{"formula": "orthorhombic CaTiO3", "sg": "Pnma", "case": "(100) surface, 10.9 Å film", "xc": "PBEsol", "EA [eV]": 3.7}
{"formula": "TaVO₅", "sg": "Pmn2₁", "case": "(100) facet, thickness t = 9.4 Å", "xc": "r2SCAN", "EA [eV]": 4.9}